Computed values

formula; symmetry; system; method; remark; result
CaLa2Y2; R-3m; -; r²SCAN; -; "electric field gradient Vzz at Ca -0.42 ×10²¹ V/m²; calcium electric field gradient (EFG) asymmetry parameter 0.00; Ca NQCC (absolute value) 0.411 MHz; highest zero-field quadrupole resonance frequency of the Ca nuclei 0.088 MHz; electric field gradient Vzz at La -4.32 ×10²¹ V/m²; lanthanum electric field gradient (EFG) asymmetry parameter 0.00"
Y5Co2Te2 (yttrium cobalt telluride); Cmcm, No. 63; -; r²SCAN; -; "mean-field ordering temperature 886 K; Weiss temperature θW 885 K; magnon bandwidth W 694 meV"
ordered Ba1.5Ca0.5Ge; Ibam, No. 72; p-type conduction; r2SCAN+SOC; The undoped crystal's own electrons and holes change the coefficient by 10 μV/K or more up to 10¹⁸ per cm³ at 300 K, up to 10¹⁹ at 600 K and up to 10²⁰ at 900 K, and the second set's often at heavier doping and lower temperature too. Those values, of which some even have their sign reversed, hang on the gap, and on giving electrons and holes the same relaxation time. r2SCAN usually makes a gap too narrow. HSE06 gives these bands a gap of 0.33 eV; thermoelectric power at 900 K and a carrier density of 1e+19 cm⁻³ 23 μV K⁻¹
AuSbSe; C2/c; -; r2SCAN+rVV10; -; "electric field gradient Vzz at Au 26.8 ×10²¹ V/m²; gold electric field gradient (EFG) asymmetry parameter 0.47; Au NQCC (absolute value) 355 MHz; highest zero-field quadrupole resonance frequency of the Au nuclei 184 MHz"
K2Zn(H2P2O7)2·2H2O; P-1, No. 2; p-type conduction; HSE06+SOC; The holes are so heavy that they may hop rather than move in bands, which the calculation assumes; "thermoelectric power at 900 K and a carrier density of 1e+18 cm⁻³ 836 μV K⁻¹; thermoelectric power at 900 K and a carrier density of 1e+19 cm⁻³ 638 μV K⁻¹; thermoelectric power at 900 K and a carrier density of 1e+20 cm⁻³ 440 μV K⁻¹; thermoelectric power at 900 K and a carrier density of 1e+21 cm⁻³ 241 μV K⁻¹"
NaIrTl2H6; P-3m1; 193Ir Mössbauer spectrum; r²SCAN; -; "nuclear quadrupole splitting of Ir -0.99 mm/s; electric field gradient Vzz at Ir -6.45 ×10²¹ V/m²; iridium electric field gradient (EFG) asymmetry parameter 0.00"
Cu13Al3; Amm2; -; r²SCAN; -; width of the hyperbolic region 0.00 eV
intermetallic Ba8Mg2Ag; C2/m, No. 12; -; r²SCAN; -; magnetic moment per atom 0.00 μ_B/atom
InAl2Sb3 (indium aluminum antimonide); Cc, No. 9; Sb_In defect; DD-RSH-CAM; further charges may be stable; (+/2+) thermodynamic transition level above the valence band edge 0.48 eV
La5SnGe2; I4/mcm; -; r²SCAN; -; "electric field gradient Vzz at Sn -1.16 ×10²¹ V/m²; tin electric field gradient (EFG) asymmetry parameter 0.00; electric field gradient Vzz at Ge -4.98 ×10²¹ V/m²; germanium electric field gradient (EFG) asymmetry parameter 0.86; Ge NQCC (absolute value) 23.6 MHz; highest zero-field quadrupole resonance frequency of the Ge nuclei 3.69 MHz"
intermetallic YMoFe; R-3m, No. 166; -; r2SCAN+SOC; -; "magnetocrystalline anisotropy constant 0.40 MJ/m³; magneto-crystalline anisotropy energy E_MCA 0.14 meV per magnetic atom; anisotropy field Ba 4.1 T; hardness parameter κ 2.86; theoretical limit of the magnetic energy product (BH)_max 12 kJ/m³"
Fe(H2PO4)3; R-3c, No. 167; -; r2SCAN+SOC; -; "Fe orbital magnetic moment (spin quantization axis along c) 0.012 μB; orbital moment of Fe for a-axis magnetisation 0.014 μB"